With PBEsol, we obtain for Sn₆AuCu (R3̄, rhombohedral) a mean atomic volume of 23.9 Å3/atom.
Calculations on Ni₃VTi₂ (R3̄m, rhombohedral) with WC yield a theoretical energy band gap of 0.00 eV.
With r²SCAN, we obtain for SnRu₈Ti₄Ge₃ (Pm3̄m, cubic) a unit-cell parameter a of 6.102 Å, a mass per unit volume of 9.770 g/cm³ and a mean nearest-neighbour (NN) spacing of 2.622 Å.
Calculations on ZrMoV₂N₄ (P6̄m2, hexagonal) with vdW-DF3-opt1 yield a theoretical energy band gap of 0.00 eV.
With TM, we obtain for Y5Ti3N8 (R-3m) (C2/m order with 50% unlike pairs) (remark: doubtful: it includes the strain energy of another functional's geometry) an energy per atom referenced to the R3̄m atomic arrangement of 0.159 meV per atom.
With r²SCAN, we obtain for PbSrTeO₆ (P312, trigonal) an elastic modulus C13 of 50.82 GPa, an elastic modulus C33 of 92.84 GPa, an elastic modulus C44 of 39.26 GPa, a VRH Poisson's ratio of 0.302, a longitudinal sound velocity vl (polycrystalline) of 4.824 km s⁻¹ and a shear sound speed (polycrystalline) of 2.567 km s⁻¹.
With r²SCAN, we obtain for AuMn₃Ta₂ (P6₃/mmc, hexagonal) a mean atomic volume of 13.9 Å3/atom.
With PBEsol, we obtain for AlRu₆Si (P4/mmm, tetragonal) a DOS near EF (about ±0.2 eV) of 1.594 states/eV per atom.
Calculations on copper thiochromite (I4₁/amd, tetragonal) (-2% biaxial strain in the (001) plane) with PBEsol yield a unit-cell parameter a of 6.850 Å, a lattice constant c of 9.488 Å, a mass per unit volume of 4.417 g/cm³, a mean nearest-neighbour (NN) spacing of 2.242 Å, a shortest S–neighbor distance in the first coordination shell of 2.206 Å and a longest S–X distance (X = first-shell neighbor) of 2.352 Å.
With DD-RSH-CAM+SOC, we obtain for Ba₄SbBr₅ (C2/m, monoclinic) a theoretical energy band gap of 3.06 eV.
Calculations on AlGa2 (I4/mmm) with r2SCAN+SOC yield a DOS near EF (about ±0.2 eV) of 0.370 states/eV per atom and a mean Fermi velocity ⟨vF⟩ of 13.09 10⁵ m/s.
With PBEsol, we obtain for U₂RbKO₆ (Fm3̄m, cubic) (+1% uniaxial strain along [111]) a net magnetization of 0.20 Bohr magnetons per atom.
Calculations on Li₄OBr₂ (I4/mmm, tetragonal) (+2% biaxial strain in the (110) plane, other dimensions held) with HSE06 yield a theoretical minimum direct band gap of 5.991 eV.
With r2SCAN+D3(BJ), we obtain for monoclinic CBr4 (C2/c) (at 4 GPa) a directionally averaged hole effective mass (harmonic mean) of 3.411 m₀.
With PET-MAD-S 1.6 (machine-learned potential), we obtain for lithium rubidium molybdate (P31c, trigonal) a mean atomic volume of 17.9 Å3/atom.
Calculations on Co₃NiGe₃Si (R3, rhombohedral) (-2.4% biaxial strain in the (10-10) plane) with optPBE-vdW yield a DOS near EF (about ±0.2 eV) of 0.414 states/eV per atom.
With HSE06+D3(BJ), we obtain for C₁₆H₆Cl₂N₄ (P2₁/c, monoclinic) (at 3 GPa) a theoretical energy band gap of 1.98 eV.
Calculations on Ta3Pt4 (I4/mmm) with PET-OMAD-S (machine-learned potential) (remark: without LO-TO splitting) yield a highest-frequency Γ mode without LO–TO splitting of 186 cm⁻¹.
Calculations on BiHfMg (P4/nmm, tetragonal) with PET-OMat-S (machine-learned potential) (remark: without LO-TO splitting) yield a highest-frequency Γ mode without LO–TO splitting of 229 cm⁻¹.
Calculations on Pt₂TaSe₃Te₃ (Cm, monoclinic) (at 4 GPa) with GAM (remark: doubtful: the average over energy may be far from the value at the Fermi level itself, and can even change the other way) yield a DOS near EF (about ±0.2 eV) of 0.505 states/eV per atom.
Calculations on La2Au6Al (P-3m1) (+0.8% uniaxial strain along [0001]) with PBEsol yield a mean atomic volume of 21.0 Å3/atom.
Calculations on TaCrSr₂O₆ (I4/m, tetragonal) with GW (G₀W₀@r2SCAN) (remark: not the ground state) yield an absorption edge at α = 10 μm⁻¹ of 5.106 eV, a reflectance at 589 nm of 13.27 %, a refractive index n (λ = 589 nm) of 2.146, an extinction coefficient κ (λ = 589 nm) of 0.000, a refractive index n (λ = 193 nm) of 2.788 and an extinction coefficient κ (λ = 193 nm) of 0.694.
Calculations on Bi₂AlGa (P6₃mc, hexagonal) with rev-vdW-DF2 yield a mean atomic volume of 30.1 Å3/atom.
With HSE06, we obtain for Ni₂TaSi₂ (I4/mmm, tetragonal) a DOS near EF (about ±0.2 eV) of 0.247 states/eV per atom.
Calculations on B19 PtTi (-2% biaxial strain in the (100) plane) with r²SCAN yield a longest Pt–X distance (X = first-shell neighbor) of 2.957 Å and a strain along the (100) plane normal of 1.718 %.
With PBEsol, we obtain for Mo₂V₃Hf₂ (R3̄m, rhombohedral) a DOS near EF (about ±0.2 eV) of 1.392 states/eV per atom, a Hill-averaged shear modulus GH of 41.88 GPa, a Young's modulus (Voigt–Reuss–Hill average) of 116.5 GPa, an elastic modulus C11 of 243.4 GPa, an elastic modulus C12 of 148.1 GPa and an elastic modulus C13 of 158.7 GPa.
With HSE12s, we obtain for Pt3Cu4 (R3m) (+2% biaxial strain in the (0001) plane) a DOS near EF (about ±0.2 eV) of 0.336 states/eV per atom.
With SevenNet-0+D3(BJ) (machine-learned potential), we obtain for NaSrHfNbO6 (F-43m) (+1% biaxial strain in the (001) plane) a ΔE vs. the undeformed cell of 3.289 meV per atom and an avg. in-plane stress (+ = tension) of 3.873 GPa.
Calculations on Ga₂Al₂InSb₃As₂ (Cm, monoclinic) with SevenNet-l3i5 (machine-learned potential) (remark: without LO-TO splitting) yield a highest-frequency Γ mode without LO–TO splitting of 302 cm⁻¹.
With HSE06, we obtain for HfNb₂Pb₃O₉ (P3̄m1, trigonal) a DOS near EF (about ±0.4 eV) of 0.214 states/eV per atom.
Calculations on Al₂Nb₅Ti (P4̄m2, tetragonal) with SevenNet-l3i5 (machine-learned potential) yield a lowest optical phonon frequency at Γ (imaginary shown as negative) of 116.9 cm⁻¹.
With HSE06, we obtain for CuHgBeS₃ (Imm2, orthorhombic) a theoretical energy band gap of 0.00 eV.